According to r2SCAN+rVV10, the reaction Pd(Me2amd)* + Cl* + H(Me2amd)(g) → Pd(Me2amd)2* + HCl(g) (Me2amd = N,N'-dimethylacetamidinate) at a top Pd atom (originally bonded to 4 Cl) on (110) surface of α-PdCl₂ (1.55 nm² cell) (remark: not checked against measurements) has a reaction energy of the ligand's uptake of 0.16 eV.